Calculated properties

r2SCAN predicts that AuLa6Ru2 (C2/m) has a 5d-projected local density of states at the Fermi level per eV per lanthanum atom of 0.87, a 4f-projected local density of states at the Fermi level per eV per lanthanum atom of 0.11, a 4d-projected local density of states at the Fermi level per eV per ruthenium atom of 0.42 and a 5d-projected local density of states at the Fermi level per eV per gold atom of 0.085. r2SCAN+U gives Co2O3 (cobalt(III) oxide) (R-3) a mean Bader basin volume V_Bader of Co of 7.3 Å^3 and a mean Bader basin volume V_Bader of O of 10.2 Å^3. r2SCAN+rVV10 gives AgTeSe (P1) a mean Bader charge on silver atoms of 0.24 e, a mean Bader charge on tellurium atoms of 0.24 e and a mean Bader charge on selenium atoms of -0.48 e. HSE06 gives MnO6Ra2Ta (I4/mmm) a computed bandgap of 2.73 eV. r2SCAN+rVV10 predicts that C4H7NO4 (aspartic acid) (C2/c) has an electron mass 3° off the c-axis of 1.9 mₑ, a conduction-band effective mass along b of 2.8 mₑ and an effective mass of conduction electrons along a direction inclined 3° to the reciprocal lattice vector a* of 37 mₑ. r2SCAN predicts that Nb3S6Ta (P6322) has an EFG Vzz (Ta) of -4.97 ×10²¹ V/m², an EFG asymmetry parameter η at the Ta site of 0.00, a magnitude of the Ta quadrupole coupling constant of 381 MHz, a highest nuclear quadrupole resonance frequency of tantalum of 81.6 MHz, an EFG Vzz (S) of 2.01 ×10²¹ V/m² and an EFG asymmetry parameter η at the S site of 0.09. r2SCAN gives Mn5As (Cmmm) an electronic density of states at the Fermi level N(EF) of 0.55 per eV per atom. r2SCAN predicts that Pt14RhSb (Cmmm) has a mean Bader charge on rhodium atoms of 0.10 e, a mean Bader charge on platinum atoms of -0.08 e and a mean Bader charge on antimony atoms of 1.04 e. r2SCAN+rVV10 predicts that Br3Cl3NbRb (R3m) has an electron DOS mass mde of 6.4 mₑ, a Nc at 300 K of 4.1e+20 cm^-3, a gap to the next-higher conduction band of 0.00 eV, a hole effective mass of 1.7 mₑ, a mh* (DOS) of 3.6 mₑ and an effective density of states in the valence band at 300 K of 1.7e+20 cm^-3. r2SCAN gives Sr4PdAu3 (Pmm2) a computed band gap including spin-orbit coupling of 0.00 eV. r2SCAN+U+rVV10 predicts that C6H10CoN2O8 (C2/c) has a mean Bader basin volume V_Bader of N of 12.6 Å^3, a mean Bader basin volume V_Bader of H of 2.5 Å^3, a mean Bader basin volume V_Bader of Co of 9.4 Å^3, a mean Bader basin volume V_Bader of C of 7.5 Å^3 and a mean Bader basin volume V_Bader of O of 17.2 Å^3. r2SCAN gives C2CuSc4 (Cmcm) a 3d-projected electron count per Sc site in the occupied bands of 1.7, an EF-referenced center of mass of the occupied Sc 3d partial DOS of -1.88 eV, a 3d-projected electron count per Cu site in the occupied bands of 9.7, an EF-referenced center of mass of the occupied Cu 3d partial DOS of -3.31 eV, a 2p-projected electron count per C site in the occupied bands of 3.5 and an EF-referenced center of mass of the occupied C 2p partial DOS of -1.97 eV. r2SCAN gives CHfTi (C2/m) a magnitude of the Ti quadrupole coupling constant of 11.7 MHz and a highest nuclear quadrupole resonance frequency of titanium of 2.40 MHz. r2SCAN gives F4SnTl2 (P21/m) a conduction-band effective mass along b of 0.40 mₑ, an effective mass of conduction electrons along a direction inclined 9° to the reciprocal lattice vector a* of 1.7 mₑ and an electron mass 9° off the c-axis of 3.6 mₑ. r2SCAN predicts that Cr4NbW (F-43m) has a formation energy from the elements of 0.22 eV/atom. r2SCAN gives LaAuAl (Imm2) a resistivity–mean free path product along the worst axis of 24.9 ×10⁻¹⁶ Ω m². r2SCAN+U shifted to the HSE06 gap gives O10Th4U (R-3m) a zero-frequency electronic refractive index of 2.08, an electronic part of the relative permittivity (εel) of 4.31, a n at 589 nm of 2.12, a long-wavelength birefringence of 0.015, an optical anisotropy Δn (589 nm) of 0.024 and a photon energy at which the direct absorption coefficient reaches 1 μm⁻¹ of 2.67 eV. r2SCAN gives Mn3Zr (P1) a 4d-projected local density of states at the Fermi level per eV per zirconium atom of 0.87 and a 3d-projected local density of states at the Fermi level per eV per manganese atom of 0.59. r2SCAN+rVV10 gives C13H11CoNO6 (P-1) a modulus of elasticity in shear of 10.0 GPa, a Young's modulus of 27.1 GPa, a Poisson's ratio of 0.35, a theoretical density of 1.88 g/cm³, a bulk modulus −V(∂P/∂V) of 17.6 GPa and an AU of 10. r2SCAN+U+rVV10 gives Ag3Br6Cl2Mo (C2/m) a magnetic moment at the Mo site of 2.23 μB and a magnetic moment at the Cl site of -0.15 μB. r2SCAN+U predicts that BaF5W (C2/c) has a second-order elastic constant C44 of 13.4 GPa, a second-order elastic constant C55 of 39.5 GPa, a second-order elastic constant C66 of 5.0 GPa, a second-order elastic constant C15 of 44.2 GPa, a second-order elastic constant C25 of -19.7 GPa and a second-order elastic constant C35 of -22.6 GPa. r2SCAN predicts that Al3Au2Ga (P-4m2) has a modulus of elasticity in shear of 37.4 GPa, a Young's modulus of 101 GPa, a Poisson's ratio of 0.35, a theoretical density of 8.30 g/cm³, a bulk modulus −V(∂P/∂V) of 115 GPa and an AU of 0.53. r2SCAN+rVV10 predicts that Rb2PbSn2S4 (C2/m) has a shortest Sn–S bond length of 2.51 angstrom, a shortest Pb–S bond length of 2.94 angstrom and a shortest Rb–S bond length of 3.24 angstrom. r2SCAN + SOC gives AsPO4 (P21/m) a spin-orbit-induced spin splitting in the valence band of 0.00 meV, a spin-splitting coefficient αVB of 0.00 eV Å, an energy separation of the spin-split conduction bands of 0.00 meV and a conduction-band spin-splitting constant α of 0.00 eV Å. r2SCAN predicts that SrHgCd (P-6m2) has a Drude plasma energy ħΩ_p of 4.81 eV, a Fermi velocity vF (rms) of 6.38 ×10⁵ m/s, a resistivity–mean free path product (ρλ) of 14.9 ×10⁻¹⁶ Ω m², an ωp,min of 4.77 eV, a plasma frequency along the direction where it is highest of 4.82 eV and a ρ × λ (best axis) of 14.4 ×10⁻¹⁶ Ω m². HSE06 predicts that CuCr2PuO8 (Cmmm) has a largest unsigned sphere-projected magnetic moment among plutonium sites of 2.37 μB, a largest unsigned sphere-projected magnetic moment among chromium sites of 2.06 μB, a largest unsigned sphere-projected magnetic moment among copper sites of 0.77 μB and a largest unsigned sphere-projected magnetic moment among oxygen sites of 0.52 μB. r2SCAN predicts that BaO9Re2Sr2 (R-3m) has a magnitude of ms(Re) with SOC of 0.00 μB. r2SCAN predicts that Al2GeLa2S8 (Cmc21) has a formation energy from the elements of -1.58 eV/atom. r2SCAN+U predicts that Ba2FeO6Os (R-3m) has a magnitude of ms(Fe) with SOC of 3.84 μB, a magnitude of ms(Os) with SOC of 1.20 μB and a total spin moment M_spin with spin–orbit coupling (SOC) of 2.09 μB per formula unit. r2SCAN predicts that KNO2 (potassium nitrite) (P21/c) has a mean Bader charge on potassium atoms of 0.89 e, a mean Bader charge on nitrogen atoms of 0.47 e and a mean Bader charge on oxygen atoms of -0.68 e. r2SCAN predicts that BaO5PdTb2 (P4/mbm) has a formation energy from the elements of -2.98 eV/atom. r2SCAN+U predicts that FeMg2O6Ta (R3) has a me* of 42.00 mₑ.